Calculated properties

r²SCAN+rVV10 run on a free-standing (10-10) film of 7 cation layers cut from wurtzite (P63mc) GaN, bare (remark: not checked against measurements) finished: mid-film polar off-centering as a proportion of bulk, measured along the bulk off-centering direction = 100 %, mid-film cation–anion polar displacement (in-plane magnitude) = 0.643 angstrom, magnitude of the out-of-plane cation–anion polar displacement at the film center = 0.000 angstrom
r²SCAN on HSE06 geometries run on wurtzite aluminum nitride, P at the N position, charge +3, spin 1/2, about C1 symmetry, nucleus: Al with 3 N at 1.83 to 1.86 Å and 1 P at 2.49 Å, 2.49 Å from the atom with the most spin (remark: a lower, rearranged state exists; the isotropic part lacks core polarization) finished: isotropic ²⁷Al HFCC = 2.87 MHz, ²⁷Al dipolar hyperfine coupling b (A_∥ = a_iso + 2b) = 6.16 MHz